amorphous InGaZnO4 (cooled at 3 K/ps), O atom (bonded to 3 Ga; 2.54 Å from the defect) at an O vacancy (charge +2; the missing O was bonded to 2 Ga and 1 Zn; nearest metals Ga at 1.9 Å, Ga at 2.0 Å, Zn at 2.7 Å, Zn at 2.8 Å and Zn at 3.2 Å) by r²SCAN (remark: not checked against measurements; a learned potential made the glass; without the cell's charged background, about 0.2 eV higher per unit of positive charge; with the core hole its sign may differ) → initial-state O 1s binding-energy shift (relative to its element's mean in the defect-free film) 0.36 eV, initial-state O 1s binding-energy shift (relative to the same atom without the defect) 0.01 eV